DFT results

r2SCAN+rVV10 run on Ba2Ca2Sb2F [No. 139] finished: N(EF) with SOC = 0.51 per eV per atom
r²SCAN run on Cr2MnIrN [No. 25] finished: N(EF) with SOC = 0.79 per eV per atom, cohesion energy calculated with SO coupling = 4.68 eV atom⁻¹
r²SCAN run on CaPd6Sn4 [P-6m2] finished: N(EF) with SOC = 0.30 per eV per atom
r²SCAN run on CuAu3Ga [No. 2] finished: N(EF) with SOC = 0.29 per eV per atom
r²SCAN run on Ta2NbRuPt2 [No. 51] finished: N(EF) with SOC = 0.69 per eV per atom, cohesion energy calculated with SO coupling = 6.80 eV atom⁻¹
r²SCAN run on PuIrIn5 [No. 123] finished: N(EF) with SOC = 0.69 per eV per atom
r²SCAN run on LaPtSn [No. 189] finished: N(EF) with SOC = 0.27 per eV per atom
r²SCAN run on Ir5AuZn6 [No. 71] finished: N(EF) with SOC = 0.42 per eV per atom
r²SCAN run on Hf2Ga3 [P4/m] finished: N(EF) with SOC = 0.46 per eV per atom
r²SCAN run on HfZr2Al [No. 123] finished: N(EF) with SOC = 0.76 per eV per atom, cohesion energy calculated with SO coupling = 5.48 eV atom⁻¹
r²SCAN run on ScZr2Ir2 [Cmcm] finished: N(EF) with SOC = 0.46 per eV per atom, cohesion energy calculated with SO coupling = 6.39 eV atom⁻¹
r²SCAN run on LaAu3In7 [No. 167] finished: N(EF) with SOC = 0.23 per eV per atom
r²SCAN run on NbNi2Ir [No. 63] finished: N(EF) with SOC = 0.39 per eV per atom, cohesion energy calculated with SO coupling = 5.90 eV atom⁻¹
r²SCAN run on HfPt5 [Cmmm] finished: N(EF) with SOC = 0.62 per eV per atom, cohesion energy calculated with SO coupling = 6.05 eV atom⁻¹
r2SCAN+rVV10 run on AuGe5Te4 [Cm] finished: N(EF) with SOC = 0.23 per eV per atom
r²SCAN run on Ba2Pd6SiSb [No. 166] finished: N(EF) with SOC = 0.41 per eV per atom
r²SCAN run on Hf6ZnSb2 [P-62m] finished: N(EF) with SOC = 0.38 per eV per atom
r²SCAN run on Au3Al2 [No. 62] finished: N(EF) with SOC = 0.21 per eV per atom
r²SCAN run on U3Rh4Sn13 [No. 223] finished: N(EF) with SOC = 0.47 per eV per atom
r²SCAN run on BaSrPt2Ga4 [No. 38] finished: N(EF) with SOC = 0.45 per eV per atom
r²SCAN run on Sc6SbP2Se3 [No. 12] finished: N(EF) with SOC = 0.37 per eV per atom
r²SCAN run on TaRhB3 [No. 63] finished: N(EF) with SOC = 0.21 per eV per atom, cohesion energy calculated with SO coupling = 6.87 eV atom⁻¹
r²SCAN run on TbPt2Ge2 [P4/nmm] finished: N(EF) with SOC = 0.51 per eV per atom
r²SCAN run on TaNb4C4 [No. 87] finished: N(EF) with SOC = 0.34 per eV per atom, cohesion energy calculated with SO coupling = 7.70 eV atom⁻¹
r²SCAN run on Hf4V2Al3C3 [No. 15] finished: N(EF) with SOC = 0.34 per eV per atom, cohesion energy calculated with SO coupling = 6.26 eV atom⁻¹
r²SCAN run on Ba2PtSn [No. 11] finished: N(EF) with SOC = 0.11 per eV per atom
r²SCAN run on CoNi4Ir2 [No. 12] finished: N(EF) with SOC = 0.93 per eV per atom, cohesion energy calculated with SO coupling = 5.09 eV atom⁻¹
r²SCAN run on Ta4Ir5Zn [No. 123] finished: N(EF) with SOC = 0.76 per eV per atom, cohesion energy calculated with SO coupling = 6.94 eV atom⁻¹
r²SCAN run on HfZrBi [No. 62] finished: N(EF) with SOC = 0.57 per eV per atom
r²SCAN run on Y2Th [R-3m] finished: N(EF) with SOC = 1.16 per eV per atom
r²SCAN run on Ni3RuIr3 [No. 176] finished: N(EF) with SOC = 1.22 per eV per atom, cohesion energy calculated with SO coupling = 5.53 eV atom⁻¹
r2SCAN+rVV10 run on Sr3Ag2Sb4 [No. 12] finished: N(EF) with SOC = 0.06 per eV per atom